Simulation summary

Calculations on Ga2 La1 Mg4 [Cmmm] with DFT-r2SCAN yield a reflectance (450 nm) of 67 %, a reflectance (550 nm) of 62 %, a reflectance (633 nm) of 63 % and a reflectance (650 nm) of 63 %.